DFT-r2SCAN gives tetragonal Al$_4$CoPt$_2$ (#123) a C$_{13}$ of 127.3 GPa, a C$_{33}$ of 236.6 GPa, a C$_{44}$ of 84.10 GPa, a maximum local spin moment of 1.475 Bohr magnetons, a Hill-averaged Poisson ratio of 0.308 and a longitudinal sound speed in the polycrystalline material of 5.399 km/s.

DFT-PBEsol predicts that tetragonal Co$_3$MoSi$_2$ (#123) has a C$_{13}$ of 212.7 GPa, a C$_{33}$ of 357.4 GPa, a C$_{44}$ of 150.4 GPa, a maximum local spin moment of 0.468 Bohr magnetons, a Hill-averaged Poisson ratio of 0.309 and a longitudinal sound speed in the polycrystalline material of 7.036 km/s.

DFT-r2SCAN gives tetragonal Br$_2$GeI$_2$Rb$_2$ (#139) a C$_{13}$ of 6.18 GPa, a C$_{33}$ of 28.72 GPa, a C$_{44}$ of 3.57 GPa, a Hill-averaged Poisson ratio of 0.299, a longitudinal sound speed in the polycrystalline material of 2.589 km/s and a S-wave velocity of the polycrystalline material of 1.387 km/s.

DFT-PBEsol gives tetragonal Fe$_2$HfPd$_9$ (#123) a C$_{13}$ of 164.0 GPa, a C$_{33}$ of 266.0 GPa, a C$_{44}$ of 110.1 GPa, a maximum local spin moment of 3.385 Bohr magnetons, a Hill-averaged Poisson ratio of 0.321 and a longitudinal sound speed in the polycrystalline material of 5.084 km/s.